Simulation summary

Task: estimate the DFT-HSE06 result for the (112̄0) surface of double hexagonal close-packed FeH (5.2 Å thick film).
Answer: DOS within ~0.2 eV of E_F 0.124 states/eV per atom, degree of spin polarisation around E_F -20.72 % and maximum local spin moment 2.895 μ_B

Q: What does HISS give for the (100) surface of ZrGaSe in P4/nmm (9.1 Å film)?
A: The DOS within ~0.2 eV of E_F is 0.435 states/eV per atom.

Task: estimate the HSE12 result for the (110) surface of Ta₅W₄Pt in P4/mmm, #123 (9.1 Å thick film).
Answer: DOS within ~0.2 eV of E_F 0.482 states/eV per atom

Task: estimate the BEEF-vdW result for the (001) surface of CoNi₂ in I4₁/amd, #141 (5.2 Å thick film).
Answer: DOS within ~0.2 eV of E_F 1.471 states/eV per atom and maximum local spin moment 1.951 μ_B

Q: What does HSEsol give for IrPt₃ in P4/nmm, #129?
A: The DOS within ~0.2 eV of E_F is 1.079 states/eV per atom.

Q: What does DFT (LDA) give for a thin film exposing the (100) face of Sc₅HfN₄ (~13 Å thick, indexed on the ordered crystal's axes, outermost Sc replaced by Al)?
A: The DOS within ~0.2 eV of E_F is 0.476 states/eV per atom.

Task: estimate the DFT-r2SCAN result for the (010) surface of Ru₃NiAl₆ in Amm2, #38 (6.5 Å thick film).
Answer: DOS within ~0.2 eV of E_F 0.582 states/eV per atom

Task: estimate the DFT-HSE06 result for the (101) surface of La₄RhPd in P4/mcc, #124 (7.1 Å thick film).
Answer: DOS within ~0.2 eV of E_F 0.939 states/eV per atom

Q: What does DFT-HSE06 give for the (100) surface of La₄GaSb in C2/c, #15 (12.3 Å thick film)?
A: The DOS within ~0.2 eV of E_F is 0.870 states/eV per atom.

Task: estimate the MS1 result for a thin film exposing the (110) face of LuCd (thickness ≈ 13 Å).
Answer: DOS within ~0.2 eV of E_F 0.775 states/eV per atom

Q: What does DFT-PBEsol give for the (110) surface of VW₃Cr₄ in P4/mmm, #123 (4.2 Å thick film)?
A: The DOS within ~0.2 eV of E_F is 1.361 states/eV per atom.

Task: estimate the DFT (LDA) result for the (112̄0) surface of LaNiCu₂ in R3m, #160 (8.2 Å thick film).
Answer: DOS within ~0.2 eV of E_F 0.666 states/eV per atom